First-principles data

formula	system	theory	remark	initial-state contribution to the O 1s binding energy shift from the average over O atoms in the defect-free film [eV]	initial-state ΔBE(O 1s) vs. the same atom without the defect [eV]
amorphous InGaZnO4 (cooled at 270 K/ps)	O atom (bonded to 1 In, 2 Ga and 1 Zn; 3.69 Å from the defect) at interstitial H (charge -1; as H on metal; nearest metals Ga at 1.6 Å, Ga at 2.0 Å, In at 2.6 Å, Zn at 3.5 Å and Zn at 3.5 Å)	r2SCAN meta-GGA	not checked against measurements; a learned potential made the glass; usually not the lowest form at this charge; without the cell's charged background, about 0.2 eV higher per unit of positive charge; with the core hole its sign may differ	0.10	-0.12
indium zinc oxide (amorphous, 1 In per 3 Zn)	O atom (bonded to 2 In and 2 Zn; 3.73 Å from the defect) at an O vacancy holding two H (charge +2; as one H on metal and a hydroxyl; the missing O was bonded to 1 In and 3 Zn; nearest metals Zn at 1.9 Å, Zn at 1.9 Å, In at 2.4 Å, Zn at 2.5 Å and Zn at 3.0 Å)	r2SCAN meta-GGA	not checked against measurements; a learned potential made the glass; without the cell's charged background, about 0.2 eV higher per unit of positive charge; with the core hole its sign may differ	0.26	0.20
In-Ga-Zn oxide (amorphous, 1:3:6 metal atomic ratio)	O atom (bonded to 4 Zn; 3.08 Å from the defect) at an O vacancy holding one H (charge +1; as H on metal; the missing O was bonded to 1 Ga and 3 Zn; nearest metals Zn at 1.8 Å, Zn at 1.9 Å, Zn at 2.3 Å, Ga at 2.8 Å and Zn at 3.3 Å)	r2SCAN meta-GGA	not checked against measurements; a learned potential made the glass; without the cell's charged background, about 0.2 eV higher per unit of positive charge; with the core hole its sign may differ	-0.14	0.18
In-Ga-Zn oxide (amorphous, 2:2:1 metal atomic ratio)	O atom (bonded to 1 In and 2 Ga; 2.05 Å from the defect) at interstitial H (charge +1; as a hydroxyl; nearest metals Ga at 2.4 Å, Zn at 2.5 Å, Ga at 2.5 Å, Ga at 2.8 Å and In at 2.9 Å)	r2SCAN meta-GGA	not checked against measurements; a learned potential made the glass; includes a lasting rearrangement of the glass; without the cell's charged background, about 0.2 eV higher per unit of positive charge; with the core hole its sign may differ	0.08	0.09
In-Ga-Zn oxide (amorphous, 1:2:1 metal atomic ratio)	O atom (of a hydroxyl; neighbours Ga at 1.85 Å (which has 4 O), In at 2.13 Å (5 O); H at 0.999 Å; 1.0 Å from the defect) at interstitial H (charge -1; as a hydroxyl; nearest metals Ga at 2.5 Å, Ga at 2.6 Å, Ga at 2.6 Å, In at 2.7 Å and Ga at 3.4 Å)	r2SCAN meta-GGA	not checked against measurements; a learned potential made the glass; metals trap two of the electrons, and in HSE06 such forms are almost never as stable as charge +1; includes a lasting rearrangement of the glass; without the cell's charged background, about 0.2 eV higher per unit of positive charge; with the core hole its sign may differ	0.47	0.90
amorphous-phase In2O3	O atom (bonded to 4 In; 3.37 Å from the defect) at interstitial H (charge +1; as a hydroxyl; nearest metals In at 2.5 Å, In at 2.6 Å, In at 2.9 Å, In at 3.1 Å and In at 3.3 Å)	r2SCAN meta-GGA	not checked against measurements; a learned potential made the glass; the structure isn't a minimum in HSE06; without the cell's charged background, about 0.2 eV higher per unit of positive charge; with the core hole its sign may differ	0.28	0.49
In-Ga-Zn oxide (amorphous, 2:1:1 metal atomic ratio)	O atom (bonded to 1 In, 1 Ga and 2 Zn; to 3 In and 1 Ga without the defect; 3.79 Å from the defect) at an O vacancy holding one H (charge -1; as H on metal; the missing O was bonded to 3 In and 1 Zn; nearest metals In at 2.0 Å, In at 2.1 Å, Zn at 2.3 Å, In at 2.5 Å and Zn at 3.3 Å)	r2SCAN meta-GGA	not checked against measurements; a learned potential made the glass; it may ionize in a larger cell; metals trap two of the electrons, and in HSE06 such forms are almost never as stable as charge +1; includes a lasting rearrangement of the glass; without the cell's charged background, about 0.2 eV higher per unit of positive charge; with the core hole its sign may differ	-0.62	-0.42
indium zinc oxide (amorphous, 1 In per 5 Zn)	O atom (bonded to 1 In and 3 Zn; 2.39 Å from the defect) at an O vacancy (charge +2; the missing O was bonded to 4 Zn; nearest metals Zn at 1.9 Å, Zn at 2.3 Å, Zn at 2.3 Å, Zn at 2.6 Å and Zn at 3.1 Å)	r2SCAN meta-GGA	not checked against measurements; a learned potential made the glass; without the cell's charged background, about 0.2 eV higher per unit of positive charge; with the core hole its sign may differ	0.25	0.31
In-Ga-Zn oxide (amorphous, 1:1:2 metal atomic ratio)	O atom (bonded to 1 In and 3 Zn; 2.52 Å from the defect) at an O vacancy (charge 0; the missing O was bonded to 2 In and 2 Zn; nearest metals Zn at 1.7 Å, In at 1.8 Å, In at 2.5 Å, Zn at 2.6 Å and Zn at 3.5 Å)	r2SCAN meta-GGA	not checked against measurements; a learned potential made the glass; with the core hole its sign may differ	0.16	0.33